Zr$_4$Fe$_3$RuCo$_{16}$ (space group P-43m, #215); DFT-r2SCAN; N(E) within ~0.4 eV of E$_F$: 0.950 states/eV per atom; degree of spin polarisation around E$_F$: -58.65 %; maximum site-projected spin moment: 3.111 Bohr magnetons; enthalpy of mixing ΔH$_{mix}$ from the F-43m end members ZrFeCo$_4$ and ZrRuCo$_4$: -1.557 meV atom⁻¹
V3WB8 (space group P6/mmm); RPA@r2SCAN; ΔH$_f$: -0.6 eV atom⁻¹
Au$_2$Ga$_2$Sb(0001) (space group P6$_3$/mmc, #194), 12.8 Å film; PET-OMat-S (machine-learned potential); surface energy per unit area: 0.5 J m⁻²
CsCl-type LaIn (space group Pm-3m), neutral La vacancy, 32-atom cell, In-rich; DFT-r2SCAN (remark: doubtful); ΔE$_f$: 0.8 eV
K$_2$PdF$_3$Br (space group Amm2, #38); DFT-r2SCAN; ΔH$_f$: -2.1 eV atom⁻¹
Ag2NiAu (space group Cmmm); PBEsol+DMFT; largest lasting magnetic moment of any d shell in the paramagnetic regime: 0.487 Bohr magnetons; largest equal-time local magnetic moment of any d shell: 1.012 Bohr magnetons; ratio of the quasiparticle effective mass to the band mass: 2.388
ordered In$_{0.4}$Al$_{0.6}$N (space group I-4m2, #119), substitutional C on the N site (site 3 of 3), 1 in 25; DFT-r2SCAN; net spin magnetisation per cell: 1 Bohr magnetons; maximum site-projected spin moment: 0.401 Bohr magnetons
Ta$_4$Mo$_3$ (space group R-3m, #166); DFT-PBEsol; N(E) within ~0.2 eV of E$_F$: 0.703 states/eV per atom
GaAlBSb3 (space group Cm); HSEsol; calculated E$_{gap}$: 0.7 eV
AuAg$_3$ (space group I4/mmm, #139), neutral Ag vacancy (site 1 of 2), 32-atom cell, Au-rich; DFT-r2SCAN; ΔE$_f$: 0.8 eV
ordered SrPtSi$_{0.5}$Ge$_{2.5}$ (space group Amm2, #38); DFT-r2SCAN; ΔH$_f$: -0.7 eV atom⁻¹
ordered Sn$_{0.3}$Ge$_{0.7}$ (space group Imm2, #44), neutral Ge vacancy (site 3 of 7), 30-atom cell; DFT-r2SCAN; N(E) within ~0.4 eV of E$_F$: 0.218 states/eV per atom
Na2Li2SrP2 (space group R-3m), (11-20) surface, 4.4 Å film; DFT-HSE06; avg. NN distance r$_{NN}$: 2.586 Å; slab thickness between the outermost nuclei: 2.537 Å; shortest interatomic distance d$_{min}$: 2.346 Å
Cu3Al (space group P3m1), (11-20) surface, 6.6 Å film; HISS; calculated E$_{gap}$: 0.0 eV
L12 AuCu$_3$, substitutional Ag on the Au site, 1 in 8; r2SCAN+SOC; substitution energy: 0.6 eV
Ca6ZnAl (space group I4/mmm), (100) surface, 5.3 Å film; r2SCAN+rVV10 (remark: doubtful); N(E) within ~0.2 eV of E$_F$: 0.821 states/eV per atom
RuPtP(1 1 0) (space group F-43m, #216), 11.8 Å film; DFT-PBEsol; surface energy per unit area: 2.0 J m⁻²
ordered Mg$_{0.25}$Zn$_{0.75}$SiN$_2$ (space group C2, #5); G0W0+BSE; 589 nm refractive index with excitonic contributions included: 2.284
Ru$_{11}$Rh$_3$ (space group P3m1, #156); DFT (LDA); N(E) within ~0.4 eV of E$_F$: 0.952 states/eV per atom
BaFe4Sb12 (space group Im-3), neutral Sb-on-Fe antisite, 34-atom cell, from the pure elements; DFT-PBEsol; ΔE$_f$: 1.6 eV
BaIrAl$_4$ (space group Pmma, #51); HISS; volume per atom: 21 Å³ per atom
ordered AlP$_{0.75}$As$_{0.25}$ (space group Pmm2, #25); DFT-HSE06; calculated largest eigenvalue gap in the neighborhood of the Fermi level: 2.013 eV; calculated energy of the lowest unoccupied state relative to the highest occupied state: 2.013 eV
In5N2P3 (space group Cm), (010) surface, 3.9 Å film; DFT-PBEsol; surface energy per unit area: 0.6 J m⁻²
MnFePt$_2$Ni$_{12}$ (space group P4/mmm, #123); DFT-r2SCAN; N(E) within ~0.4 eV of E$_F$: 0.943 states/eV per atom; degree of spin polarisation around E$_F$: -65.48 %; maximum site-projected spin moment: 3.717 Bohr magnetons
Cd$_2$TiO$_4$ (space group P4$_3$22, #95); MACE-MPA-0 (machine-learned potential); volume per atom: 14 Å³ per atom
Ni$_{12}$CrGe$_5$ (space group P-62m, #189), middle pair; DFT-HSE06 (remark: doubtful: it includes the strain energy of another functional's geometry); binding energy E$_b$ of the defect pair (negative for attraction): 0.419 eV
ScZr$_7$(1 0 0) (space group Immm, #71), 7.8 Å film; DFT-r2SCAN; vacuum work function: 3.1 eV
BaPtAl6 (space group P4/mmm), neutral Al vacancy (9-fold site), 32-atom cell; DFT-r2SCAN; mean outward relaxation of the nearest neighbours around the defect: -0.024 Å; largest displacement of a host atom: 0.230 Å
Co$_2$PdNi$_2$(1 1 0) (space group I4/mmm, #139), 7.2 Å film; HISS; N(E) within ~0.2 eV of E$_F$: 0.203 states/eV per atom; degree of spin polarisation around E$_F$: -4.39 %; maximum site-projected spin moment: 2.369 Bohr magnetons
PtPd$_2$Au(10-10) (space group R-3m, #166), 8.0 Å film; DFT-PBEsol; vacuum work function: 5.3 eV
Co$_4$NiAg$_3$ (space group Cmmm, #65); EAM (force field); incompressibility: 150 GPa
YScSb2, (001) film, about 8 Å thick ({110} on the underlying cubic axes), with P for the outermost Sb; DFT-r2SCAN; ionisation energy: 3.6 eV